{"compound": "GaAl3N2P2", "space_group": "P3m1", "system": "+1.5% biaxial strain in the (11-20) plane", "method": "r²SCAN", "out-of-plane strain ε_⊥ for the (112̄0) orientation [%]": -0.961}
{"compound": "SrCu₂GeSb₂", "space_group": "P3̄m1, No. 164", "system": "in the SrCu₂SnSb₂ lattice", "method": "LDA", "calculated bandgap energy [eV]": 0.00}